Simulation summary

trigonal ordered ReS₁.₅Se₀.₅ in P3m1, no. 156 by vdW-DF-C09 -> average DOS within approximately ±0.2 eV of the Fermi level 0.783 states/eV per atom
trigonal CoCuIn in P3m1, no. 156, -1% biaxial strain parallel to (0001) by LDA -> average DOS within approximately ±0.2 eV of the Fermi level 0.723 states/eV per atom, strain energy Es 3.021 meV atom⁻¹, mean in-plane stress σ∥ (positive = tensile) -3.511 GPa